compound	symmetry	case	theory	calculated Eg [eV]	experimental value
In₅PAsSb₃	Imm2	-	PBE0	0.75	-
YPd3Au2	Cmmm	-	PBEsol	0.00	-
YGa4ScN6	P3m1	on the lattice of YGa4AlN6	DD-PBE0	3.48	-
LiLa₂C₃O₉F	P6̄m2	-	HISS	6.89	-
AgPbCl₃	Pm	-	HSE06	3.91	-
SnPbSe4O12	P-1	-	PBEsol+D3(BJ)	2.10	-
stannous sulfide	Pnma	ε = +2.4% along [001], all other strain components zero	RS-DDH	0.94	unstrained SnS (orthorhombic, Pnma): band gap = 1.1 eV (approximate)
TaRh₂Ga	P4/mmm	in the VRh₂Ga lattice	optB88-vdW	0.00	-
AuAlS2	R-3m	-1% biaxial strain in the (0001) plane	MN15-L	2.32	-
Ba₅In	P4/mmm	(100) plane strained biaxially by +2.4%, remaining dimensions unchanged	r2SCAN	0.00	-
BaGaGe	P6̄m2	in the BaAuGe lattice	OFR2	0.00	-
MgHgGe2P4	I-4	-	HSE06	1.78	-
indium gallium zinc oxide	R3m	biaxially strained by -1% in the (0001) plane	HSE06	2.97	unstrained InGaZnO4 (R-3m): band gap = 3.5 eV (single crystal)
VW₃CN₃	P6̄m2	-	HSE06	0.00	-
CMo₂	P3̄m1	-	N12-SX	0.00	CMo2 (hexagonal, L'3 type, P63/mmc): band gap = 0 eV (a metal, no gap)
Zr₃NbN₄	Pmm2	-	HSE06	0.00	-